Q: What does r2SCAN+rVV10 give for B2 CuBe?
A: The net magnetic moment μ is 0.00 μB/atom.